Calculated properties

Task: estimate the PBEsol result for InGa3PAs3 (space group Pmm2).
Answer: average volume per atom 23.3 A^3/atom

Q: What does r2SCAN give for Rh4Co4Hg4Al3Ga (space group P-43m) (P = 1.5 GPa)?
A: The magnetization M is 0.34 μB per atom.